crystal & case & method & remark & electron-impact ionization rate coefficient (Maxwellian electrons, kT = 2 eV) [m³/s] & electron-impact ionization rate coefficient (Maxwellian electrons, kT = 3 eV) [m³/s] & electron-impact ionization rate coefficient (Maxwellian electrons, kT = 5 eV) [m³/s] & electron-impact ionization rate coefficient (Maxwellian electrons, kT = 10 eV) [m³/s] \\
\hline
gaseous Sc(NCO)3 & name: tris(isocyanato)scandium & binary-encounter-Bethe (BEB) theory on Hartree-Fock orbitals with an ωB97M-V threshold & not checked against measurements; Hartree-Fock's electronic state may differ from DFT's & 1.5e-16 & 1.6e-15 & 1.3e-14 & 7.9e-14 \\
gaseous InMe2(NH2) & name: amidodimethylindium & binary-encounter-Bethe (BEB) theory on Hartree-Fock orbitals with an ωB97M-V threshold & not checked against measurements & 5.7e-16 & 3.7e-15 & 2.1e-14 & 9.7e-14 \\
gaseous BCl3 & name: boron trichloride & binary-encounter-Bethe (BEB) theory on Hartree-Fock orbitals with an ωB97M-V threshold & not checked against measurements & 1.2e-16 & 1.3e-15 & 1.1e-14 & 6.6e-14 \\
gaseous HOI & name: hypoiodous acid & binary-encounter-Bethe (BEB) theory on Hartree-Fock orbitals with an ωB97M-V threshold & not checked against measurements & 2.9e-16 & 2.1e-15 & 1.2e-14 & 5.4e-14 \\
gaseous Te(SiMe3) & name: (trimethylsilyl)tellurium & binary-encounter-Bethe (BEB) theory on Hartree-Fock orbitals with an ωB97M-V threshold & not checked against measurements & 9.3e-16 & 5.9e-15 & 3.1e-14 & 1.4e-13 \\
gaseous Zr(NH2) & name: amidozirconium & binary-encounter-Bethe (BEB) theory on Hartree-Fock orbitals with an ωB97M-V threshold & not checked against measurements; Hartree-Fock's electronic state may differ from DFT's; a ground state's spin is unsure & 2.7e-15 & 1e-14 & 3.6e-14 & 1.1e-13 \\
gaseous CH2=CF & name: 1-fluorovinyl radical & binary-encounter-Bethe (BEB) theory on Hartree-Fock orbitals with an ωB97M-V threshold & not checked against measurements; its ionization threshold is unsure & 8e-17 & 6.9e-16 & 4.9e-15 & 2.8e-14 \\
gaseous TeOCl & name: chlorooxotellurium & binary-encounter-Bethe (BEB) theory on Hartree-Fock orbitals with an ωB97M-V threshold & not checked against measurements & 2.4e-16 & 1.9e-15 & 1.2e-14 & 6.1e-14 \\